Li₇VO₆ (space group R3, No. 146) / PET-OMat-S (machine-learned potential) / Hill shear modulus: 54.60 GPa / Hill Young's modulus EH: 137.2 GPa / elastic stiffness constant C11: 160.4 GPa / elastic stiffness constant C12: 63.77 GPa / elastic stiffness constant C13: 58.91 GPa / elastic stiffness constant C33: 162.2 GPa
MoLi₇ (space group Fm3̄m, No. 225) / PET-OMat-S (machine-learned potential) / Hill shear modulus: 8.84 GPa / Hill Young's modulus EH: 23.36 GPa / elastic stiffness constant C11: 25.27 GPa / elastic stiffness constant C12: 20.04 GPa / elastic stiffness constant C44: 18.72 GPa / Poisson's ratio νH in the Hill approximation: 0.321
RuCoNiSi₆ (space group Imm2, No. 44) / PET-OMat-S (machine-learned potential) / Hill shear modulus: 43.55 GPa / Hill Young's modulus EH: 120.0 GPa
MnPd₃ (space group Pm3̄m, No. 221), on the lattice of MnNi3 / SevenNet-0 (machine-learned potential) / Hill shear modulus: 95.41 GPa / Hill Young's modulus EH: 270.9 GPa / elastic stiffness constant C11: 615.1 GPa / elastic stiffness constant C12: 537.4 GPa / elastic stiffness constant C44: 171.3 GPa